First-principles data

| Crystal | Symmetry | Case | Functional | Remark | Aluminum-27 A-tensor principal value closest to zero [MHz] | Intermediate-magnitude principal value of the ²⁷Al hyperfine tensor [MHz] | Largest-magnitude principal component of A(²⁷Al) [MHz] |
|---|---|---|---|---|---|---|---|
| wurtzite aluminium nitride | P6₃mc, hexagonal | Tc at the Al position, charge -2, spin 2, about Cs symmetry, nucleus: Al with 4 N at 1.82 to 1.91 Å, 3.01 Å from the atom with the most spin, mean of 2 alike | DFT-HSE06 | the isotropic part lacks core polarization | 2.47 | 3.38 | 4.32 |